compound & functional & remark & ΔE of reaction with adsorbates at infinite separation [eV] \\
\hline
CH$_{3}$NHC(ads) → CH$_{2}$NHC(ads) + H(ads) on the Ru(10$\bar{1}$1) surface & optB88-vdW//rev-vdW-DF2 & not checked against measurements & 0.07 \\